* V$_{2}$Ba$_{2}$Se$_{2}$OF$_{2}$ (space group #139), uniaxially strained by -0.75% along [100]: DFT (r2SCAN) (remark: not the ground state) mass density 5.613 g/cm3, mean NN distance 2.489 Å, minimum first-shell coordination distance d$_{min}$ of F 2.633 Å
* Ga$_{2}$In$_{2}$PAs$_{3}$ (space group #156), at 6 GPa: DFT-PBEsol minimum optical phonon frequency ω$_{min}$ at the Γ point (imaginary modes negative) 31.34 cm⁻¹
* WV2S2Se4 (space group Cm): DFT-PBEsol near-Fermi-level density of states (DOS, window half-width ≈ 0.2 eV) 0.441 states/eV per atom, spin polarization around the Fermi energy 2.91 %, max. atomic spin moment m$_{s}$ 0.925 μ_B
* Sn$_{3}$CdZnO$_{8}$ (space group #8): DFT-PBEsol (remark: doubtful) hole eff. mass (directional harmonic avg.) 2.153 m₀